{"compound": "GdAsO4", "space_group": "I41/a", "method": "HSE06", "calculated band-gap energy [eV]": 6.09}
{"compound": "Ca4P2O", "space_group": "I-42d", "method": "r2SCAN+rVV10", "calculated band-gap energy [eV]": 1.38}
{"compound": "V3Tc2", "space_group": "I4/mmm", "method": "r2SCAN", "calculated band-gap energy [eV]": 0.00}
{"compound": "SrIrO4", "space_group": "Pbcn", "method": "HSE06", "calculated band-gap energy [eV]": 2.02}
{"compound": "VZn", "space_group": "Cmme", "system": "spin-paired calculation", "method": "r2SCAN", "calculated band-gap energy [eV]": 0.00}
{"compound": "Mg3BN3", "space_group": "P6_3/mmc", "method": "HSE06", "calculated band-gap energy [eV]": 2.53}
{"compound": "Cu5InSi2Se8", "space_group": "P1", "method": "HSEsol", "calculated band-gap energy [eV]": 0.74}
{"compound": "SrTa4O11", "space_group": "P6_322", "method": "HSE06", "calculated band-gap energy [eV]": 5.10}
{"compound": "HgBeSe2", "space_group": "I-42d", "method": "r2SCAN+rVV10", "calculated band-gap energy [eV]": 1.38}
{"compound": "ordered MgTe0.8Se0.2", "space_group": "R3m", "method": "DD-r2SCANH with spin-orbit coupling", "calculated band-gap energy [eV]": 1.80}
{"compound": "Li2HgGeO4", "space_group": "Pmn2_1", "method": "DD-RSH-CAM with spin-orbit coupling", "calculated band-gap energy [eV]": 4.18}
{"compound": "Li2PdSn", "space_group": "F-43m", "method": "r2SCAN+rVV10", "calculated band-gap energy [eV]": 0.00}
{"compound": "Ca15Ge8SiO32", "space_group": "P1", "method": "G0W0 with spin-orbit coupling", "calculated band-gap energy [eV]": 4.87}
{"compound": "Ge3As2Te6", "space_group": "R-3m", "method": "HSE06", "calculated band-gap energy [eV]": 0.40}
{"compound": "Li3TaSe4", "space_group": "P-43m", "method": "HSE06", "calculated band-gap energy [eV]": 3.47}
{"compound": "H3P7O9", "space_group": "P1", "method": "GW (G0W0@r2SCAN)", "calculated band-gap energy [eV]": 6.73}